Computed values

Calculations on Sc4RhCo2Ag [R-3m] with DFT-r2SCAN yield a formation energy of -0.42 eV/atom. With BEEF-vdW, we obtain for InGa6P4Sb3 [Cm] (remark: doubtful: it includes the strain energy of another functional's geometry) a formation energy of -0.22 eV/atom. Calculations on K$_7$In$_5$Sb$_4$O$_{16}$ [P2, #3] with DFT-PBEsol yield a formation energy of -1.34 eV/atom. With mBEEF, we obtain for potassium lead tribromide (KPbBr$_3$) [R-3c, #167] a formation energy of -1.47 eV/atom. Calculations on TaCu6Al5 [Cmmm] with MACE-MPA-0 (machine-learned potential) yield a formation energy of -0.13 eV/atom. With PET-MAD-S 1.6 (machine-learned potential), we obtain for BaSnAs [P2$_1$/m, #11] a formation energy of -0.76 eV/atom. With vdW-DF-cx, we obtain for Rb$_2$NbBr$_2$I$_4$ [C2/m, #12] a formation energy of -1.54 eV/atom. With SevenNet-l3i5+D3(BJ) (machine-learned potential), we obtain for chlorotrifluoromethane (CClF$_3$) [Cmc2$_1$, #36] a formation energy of -1.49 eV/atom. Calculations on NaTiHfTe$_4$ [Cm, #8] with OFR2 (remark: doubtful: it includes the strain energy of another functional's geometry) yield a formation energy of -0.88 eV/atom. With PET-OMAD-S (machine-learned potential), we obtain for HfV$_3$CN$_2$ [Imm2, #44] a formation energy of -1.01 eV/atom. Calculations on Cu2TeSe6 [P-31m] with TM yield a formation energy of 0.04 eV/atom. Calculations on TaPt2Al3 [P4/mmm] with DFT-r2SCAN yield a formation energy of -0.77 eV/atom. With vdW-DF-C09, we obtain for SnGe2Se3 [P21/m] (remark: doubtful: it includes the strain energy of another functional's geometry) a formation energy of -0.31 eV/atom. Calculations on Mg2NbO3 [P-3m1] with rSCAN yield a formation energy of -2.67 eV/atom. With MACE-MPA-0 (machine-learned potential), we obtain for Sn$_5$SSe$_3$Te [I4mm, #107] a formation energy of -0.39 eV/atom. With LAK, we obtain for ordered Mo$_{0.5}$W$_{0.5}$S$_3$ [P4mm, #99] (remark: doubtful: it includes the strain energy of another functional's geometry) a formation energy of -0.18 eV/atom. With DFT-r2SCAN, we obtain for CdMg2SSe2 [Imm2] a formation energy of -1.27 eV/atom. With r²SCAN+D3(BJ), we obtain for C$_5$H$_8$S$_3$ [C2/c, #15] a formation energy of -0.12 eV/atom. With SOGGA, we obtain for Pb2Bi2S5 [P-3m1] (P-3m1 order with 0% unlike pairs) (remark: doubtful: it includes the strain energy of another functional's geometry) a formation energy of -0.29 eV/atom. Calculations on Cu$_2$CrBr$_6$ [R3, #146] with SevenNet-l3i5 (machine-learned potential) (remark: doubtful: it includes the strain energy of another functional's geometry) yield a formation energy of -0.58 eV/atom. Calculations on In2GaBN4 [I-42m] with r²SCAN+SOC yield a formation energy of -0.24 eV/atom. Calculations on Mg$_2$SnHgSe$_4$ [C2/m, #12] with WC yield a formation energy of -0.82 eV/atom. With DFT-r2SCAN, we obtain for CoPtPd$_2$Si$_5$ [P3m1, #156] a formation energy of -0.27 eV/atom. Calculations on VRh3 [Pm-3m] with DFT-PBEsol yield a formation energy of -0.40 eV/atom.